Calculated properties

According to RPBE//rev-vdW-DF2, the elementary step CH₃OH* → CH₂OH* + H* on PF₃-covered Ir(111) with 2.9 preadsorbed PF₃ per nm² (1.03 nm² cell) has an activation barrier from the adsorbed reactant of 0.82 eV, a reverse activation barrier from the separately adsorbed products of 0.81 eV and an energy of the transition state less that on the clean surface, both relative to the gas of 0.09 eV. At the RPBE//rev-vdW-DF2 level, the reaction Rh(hfac)(CO)2* → Rh(hfac)(CO)* + CO* on Rh(111) precovered with 7.6 O per nm² (1.57 nm² cell, hfac: hexafluoroacetylacetonate) (remark: the layer rearranges into a higher form than its reference, and a lower one may exist; the layer has a lower arrangement that the search missed; the search may have missed a lower arrangement of the layer; the reactant is unbound in this method, so this means little) shows an activation barrier from the adsorbed reactant of 0.63 eV. According to r2SCAN+rVV10//rev-vdW-DF2, the bond-breaking step MoF₅* → MoF₄* + F* on hydrogen-precovered molybdenum (110), 10.7 H nm⁻² (1.12 nm² cell) (remark: the same calculation in rev-vdW-DF2 missed its lab check on clean surfaces' barriers; an adsorbed state may be short-lived) has an activation barrier from the adsorbed reactant of 0.15 eV. According to rev-vdW-DF2, the reaction Ru(C2H5)Cp(CO)2* → Ru(C2H5)(CO)2* + (Cp)* on Ru(0001) precovered with 3.8 NH per nm² (1.59 nm² cell) (remark: this method missed its lab check on clean surfaces' barriers; DFT didn't follow the whole path) has an activation barrier from the adsorbed reactant of 0.59 eV and an energy of the transition state relative to the gas-phase reactant of -1.74 eV.